(10-17)-oriented corundum-type Co2O3 surface, ISPIN = 1
functional: r2SCAN+U
surface energy: 2.74 J m-2

(211)-oriented CdGaAlSe4 surface (space group #82)
functional: r2SCAN+rVV10
surface energy: 0.64 J m-2

(11-20)-oriented TlInTeO6 surface (space group #150)
functional: r2SCAN+rVV10
surface energy: 1.30 J m-2

Y4GaO6(AsO4) (space group Cc), (10-1) surface
functional: r²SCAN
surface energy: 1.16 J m-2

(1-10)-oriented CaYAlHfO6 surface (space group #2)
functional: r²SCAN
surface energy: 1.55 J m-2

Fe2NiAl3 (space group Pmmm), (012) surface
functional: r²SCAN
remark: perhaps lowered by a distortion
surface energy: 1.97 J m-2

(105)-oriented Ag2HgSnTe4 surface (space group #121)
functional: r2SCAN+rVV10
surface energy: 0.40 J m-2

(10-11)-oriented CuAu3Be4 surface (space group #146)
functional: r²SCAN
surface energy: 1.29 J m-2